Computed values

Boltzmann equation in r2SCAN+U gives Ag2CuFeO4 in P2/m a κ_C/(κ_P + κ_C) at T = 300 K (r2SCAN+U phonon BTE) of 1.00 % and a r2SCAN+U average phonon linewidth-to-frequency ratio at 300 K of 1.3 %.

Boltzmann equation in r2SCAN+U predicts that MgNi2F6 in P-31m has a κ_C/(κ_P + κ_C) at T = 300 K (r2SCAN+U phonon BTE) of 3.44 % and a r2SCAN+U average phonon linewidth-to-frequency ratio at 300 K of 1.2 %.